First-principles data

We ran harmonic transition-state theory on rev-vdW-DF2 on the dissociation of adsorbed H2 into 2 H adatoms on Mo(110) with CO preadsorbed at 7.1 nm⁻² (periodic surface cell of 1.12 square nanometres) (remark: this method missed its lab check on clean surfaces' barriers) and found that its log10 of the forward rate constant in s⁻¹ (200 °C) is 12.4, its log10 of the forward rate constant in s⁻¹ (300 °C) is 12.5, its log10 of the forward rate constant in s⁻¹ (400 °C) is 12.6, its log10 of the backward rate constant in s⁻¹ (300 °C, per site at unit coverages) is 5.5 and its log10 of the reaction probability per collision from the gas (300 °C, if the layer doesn't block it) is -0.7.

When the reaction CHC(CH)O* → CHC(C)O* + H* on Ru(10-15) is calculated with harmonic transition-state theory on rev-vdW-DF2 (remark: this method missed its lab check on barriers), the log10 of the forward rate constant in s⁻¹ (200 °C) is 10.1, the log10 of the forward rate constant in s⁻¹ (300 °C) is 10.6, the log10 of the forward rate constant in s⁻¹ (400 °C) is 11.0 and the log10 of the backward rate constant in s⁻¹ (300 °C, per site at unit coverages) is 7.0.